{"compound": "MgScGaSe4", "space_group": "#16", "method": "RS-DDH", "computed band gap Eg [eV]": 2.34}
{"compound": "SrCuS2", "space_group": "Cmcm", "system": "(001) surface, 4.5 Å film", "method": "DFT-HSE06", "computed band gap Eg [eV]": 1.20}